{"compound": "wurtzite aluminum nitride", "system": "Y substitutional on Al complexed with a N monovacancy, charge -2, spin 1/2, about Cs symmetry, nucleus: N with 4 Al at 1.86 to 1.99 Å, 3.53 Å from the atom with the most spin, mean of 2 alike", "method": "r2SCAN on HSE06 geometries", "remark": "the sign means little, as η is near 1", "¹⁴N quadrupole coupling constant e²qQ/h [MHz]": -0.27}